DFT results

α-quartz SiO2(10-10) with 7.6 vicinal silanols per nm², after adsorbing 1.5 HF per nm², 1.31 nm² cell | r2SCAN+rVV10 (remark: from a provisional projection) | mean ICOHP of the intact back bonds to O before the modification (surface Si bonded to 1 F of the added atoms): -8.96 eV | mean ICOHP of the intact back bonds to O after the modification (surface Si bonded to 1 F of the added atoms): -9.26 eV